DFT results

## ZnSnPSb [Pmm2]
DFT (PBEsol) results
N(E) within ~0.2 eV of E_F: 0.078 states/eV per atom

## YGa₂AlN₄ [I-4m2], same cell size and shape as YSc₂AlN₄
DFT (r2SCAN) results
remark: doubtful
N(E) within ~0.2 eV of E_F: 0.019 states/eV per atom